{"compound": "Ni6Ce3Si2", "space_group": "Im-3m, No. 229", "method": "PBEsol", "common logarithm of the Kondo scale TK in K": 3.8, "Ce 4f⁰ weight in the Kondo model [%]": 45, "EF − ε_4f of Ce without hybridization [eV]": 0.80, "average mixing strength of the 4f states from the Fermi energy down to 3 eV below it [meV]": 210}